Calculations on CuOPmS (P4/nmm, no. 129) with HSE06 (remark: 4f levels left out) yield a calculated band gap of 2.9 eV. Calculations on FeO5PuSr (C2/c, no. 15) with r2SCAN+U yield a nearest neighbours (Fe–O) of 1.88 Å, a nearest neighbours (Pu–O) of 2.10 Å and a nearest neighbours (Sr–O) of 2.45 Å. With r2SCAN+rVV10, we obtain for CsI2K2ORb (I4mm, no. 107) an electrons per atom (filled shells, Cs 5p) of 6.0, a band centre from the valence band top (filled shells, Cs 5p) of -8.98 eV, an electrons per atom (filled shells, Rb 4p) of 6.0, a band centre from the valence band top (filled shells, Rb 4p) of -11.69 eV, an electrons per atom (filled shells, K 3p) of 6.0 and a band centre from the valence band top (filled shells, K 3p) of -13.87 eV. With r2SCAN + SOC, we obtain for S4Sc2Zn thiospinel a valence split off energy of 0.088 eV, a valence spin splitting of 0.00 meV, a valence spin splitting coefficient α of 0.00 eV Å, a conduction spin splitting of 0.00 meV and a conduction spin splitting coefficient α of 0.00 eV Å. With r2SCAN, we obtain for Ag8Ga3 (C2/m, no. 12) a reflectance (450 nm) of 70 %, a reflectance (550 nm) of 74 %, a reflectance (633 nm) of 75 % and a reflectance (650 nm) of 76 %. Calculations on Sc3Sb2 (Pnma) with r2SCAN yield a magnetisation of 0.085 T and a spin polarisation at Fermi level of 2 %. Calculations on PdN2Se (Cmcm) with r2SCAN+rVV10 yield a width of hyperbolic range of 0.58 eV and a mean interband ε2 from 800 to 2500 nm of 3.6. Calculations on ordered Mg0.25Zn0.75O (Cm, no. 8) with r2SCAN shifted to the HSE06 gap yield a refractive index at 589 nm (along c) of 1.90, a refractive index at 589 nm (along b) of 1.91 and a refractive index at 589 nm (perpendicular to the bc plane) of 1.91. With HSE06, we obtain for AsO33Ta12 (C2, no. 5) a calculated gap of one spin of 4.24 eV. With r2SCAN, we obtain for Al3Co4Ti (I4/mmm, no. 139) a formation energy of -0.6 eV/atom. Calculations on Rh3Sr3Zn (Cmcm, no. 63) with r2SCAN yield an absorption of a small sphere in water (400 to 700 nm) of 19 μm²/μm³ and an absorption of a small sphere in water (700 to 1350 nm) of 5.5 μm²/μm³. With r2SCAN, we obtain for C2Nb2Ti (C2/c, no. 15) a calculated band gap of 0.0 eV. Calculations on AuSn2Sr2Zn (P-6m2, no. 187) with r2SCAN yield a unscreened plasma energy of free electrons of 3.45 eV, a least unscreened plasma energy over polarisations of 1.07 eV, a lowest plasmon of 11.01 eV, a sunlight absorbed by an opaque piece of 50 %, a daylight through a 10 nm film of 29 % and a width of hyperbolic range of 0.35 eV. Calculations on As2BaCu2O8 (P-1, no. 2) with r2SCAN yield a hole mass (at 8° from a) of 25 m_e and a hole mass (at 11° from c) of 39 m_e. With r2SCAN+rVV10, we obtain for Ba4P (Fdd2) a bulk modulus of 13 GPa. Calculations on Ce9Ni26P12 (P-6m2, no. 187) with r2SCAN yield an electrons per atom (filled shells, P 3p) of 3.7 and a band centre from the Fermi level (filled shells, P 3p) of -4.65 eV. With r2SCAN+rVV10, we obtain for CsS4VY (P2_1/m, no. 11) a field gradient Vzz (V) of -7.82 ×10²¹ V/m², a field gradient's asymmetry (V) of 0.40, a quadrupole coupling size (V) of 9.83 MHz and a highest NQR line (V) of 2.07 MHz. With HSE06, we obtain for B3Na3O9Sc2 (R-3c, no. 167) a calculated least direct gap of 5.39 eV and a calculated band gap with spin-orbit coupling of 5.39 eV. With r2SCAN, we obtain for ThCu2Si2 (I4/mmm) a states at the Fermi level of 0.27 per eV per atom. Calculations on Zr2Se2BrCl (Pmm2) with r2SCAN+rVV10 yield a nearest neighbours (Zr–Cl) of 2.59 Å, a nearest neighbours (Zr–Se) of 2.66 Å and a nearest neighbours (Zr–Br) of 2.73 Å. Calculations on AlF5V (Immm, no. 71) with r2SCAN+U yield an energy above hull of 34 meV/atom and a density of 3.44 g/cm³. Calculations on Ca3LaPd2 (Pmc2_1, no. 26) with r2SCAN yield a wavelength (dip in reflectance) of 410 nm and a reflectance (dip in reflectance) of 36 %. Calculations on Br2Pt (P2_1/c, no. 14) with r2SCAN+rVV10 yield a mean Bader basin volume (Pt) of 21.3 Å³ and a mean Bader basin volume (Br) of 29.6 Å³. Calculations on AlTi2Zn2 (Cmmm, no. 65) with r2SCAN yield a resistivity times mean free path along worst axis of 28.6 ×10⁻¹⁶ Ω m² and a spin polarisation of current of -31 %. With r2SCAN, we obtain for CTi2 (Pbcn, no. 60) an absorption of a small sphere in water (400 to 700 nm) of 15 μm²/μm³ and an absorption of a small sphere in water (700 to 1350 nm) of 6.6 μm²/μm³. Calculations on NaGaGe (P63/mmc) with r2SCAN yield an electron density of states mass of 2.0 m_e, an effective density of conduction states at 300 K of 6.9e+19 per cm³, a distance to the next conduction band of 0.66 eV, a hole mass of 0.34 m_e, a hole density of states mass of 1.3 m_e and an effective density of valence states at 300 K of 3.6e+19 per cm³. With r2SCAN, we obtain for Ba2MgO6Sb (Fm-3m, no. 225) a nearest neighbours (Sb–O) of 1.99 Å, a nearest neighbours (Mg–O) of 2.11 Å and a nearest neighbours (Ba–O) of 2.90 Å. Calculations on OSTh (P4/nmm, no. 129) with r2SCAN yield an electron effective mass of 0.52 m_e. Calculations on CaCo2La4 (P-1, no. 2) with r2SCAN yield a magnetic moment of 0.0 μB/atom. Calculations on Cu2IrNpO8 (Cmmm, no. 65) with r2SCAN yield a magnetic moment of 0.0 μB/atom. Calculations on La2Pd2Cu (Immm) with r2SCAN yield a plasma frequency of 3.86 eV, a rms Fermi velocity of 4.09 ×10⁵ m/s, a resistivity times mean free path of 14.8 ×10⁻¹⁶ Ω m², a lowest plasma frequency of 3.32 eV, a highest plasma frequency of 4.19 eV and a resistivity times mean free path along best axis of 12.5 ×10⁻¹⁶ Ω m². Calculations on CuPdPtTi (I-4m2, no. 119) with r2SCAN yield a calculated band gap with spin-orbit coupling of 0.00 eV.